First-principles data

r²SCAN gives AgGa(SeO4)2 (C2/m, monoclinic) a specific isochoric heat capacity cv at T = 298 K of 0.477 kJ/(kg K).
r²SCAN + spin-orbit coupling predicts that Ag5(PO4)Se (P4/nmm, tetragonal) (remark: The undoped crystal's own electrons and holes change the coefficient by 10 μV/K or more up to 10¹⁸ per cm³ at 600 K and up to 10¹⁹ at 900 K, and the second set's often at heavier doping and lower temperature too. Those values hang on the gap, and on giving electrons and holes the same relaxation time. r2SCAN usually makes a gap too narrow. HSE06 gives these bands a gap of 1.34 eV) has an intrinsic carrier concentration at 600 K of 1.4e+17 per cm³ and an intrinsic carrier concentration at 900 K of 1.9e+18 per cm³.
HSE gives Bi2GeS4 (R-3m) a high-frequency dielectric constant ε∞ of 13.3, an optical refractive index of 3.64, a linear birefringence of 0.886, a R (below Eg) of 0.324 and a high-frequency polarizability α∞ of 32.6 Å³ per formula unit.
r²SCAN gives Ag2TeO4 (C2/m) (at 300 K) a κL along a in a single 100 nm grain of 2.6 W/(m K), a lattice thermal conductivity κL of an individual 100 nm crystallite along the b axis of 6.8 W/(m K) and a lattice thermal conductivity along the c axis within a single 100 nm grain of 1.8 W/(m K).
r²SCAN gives CuGePS (R3m, rhombohedral) (T/K = 300) a frequency at 50% cumulative lattice thermal conductivity of 53 cm^-1 and a frequency at 90% cumulative lattice thermal conductivity of 115 cm^-1.
r²SCAN+U predicts that CuFe2(AsO4)2(OH)2 (P-1, triclinic) (T/K = 300) has a cutoff frequency for 50% of the phonon heat transport in 100 nm grains of 74 cm^-1 and a cutoff frequency for 90% of the phonon heat transport in 100 nm grains of 222 cm^-1.
r²SCAN gives Ba3ScIrO6 (R-3c) a square root of the c-axis mean-square displacement (MSD) of Ba at 298 K of 0.080 Å, a 298 K rms displacement ⟨u_⊥c²⟩^(1/2) of barium atoms of 0.076 Å, a square root of the c-axis mean-square displacement (MSD) of Sc at 298 K of 0.067 Å, a 298 K rms displacement ⟨u_⊥c²⟩^(1/2) of scandium atoms of 0.065 Å, a square root of the c-axis mean-square displacement (MSD) of Ir at 298 K of 0.054 Å and a 298 K rms displacement ⟨u_⊥c²⟩^(1/2) of iridium atoms of 0.059 Å.
r²SCAN predicts that Ba2Gd(CO3)2F3 (Pbcn) has a √⟨u_a²⟩ of F at 298 K of 0.118 Å, a root-mean-square displacement of fluorine atoms along b at 298 K of 0.109 Å and a square root of the c-axis mean-square displacement (MSD) of F at 298 K of 0.105 Å.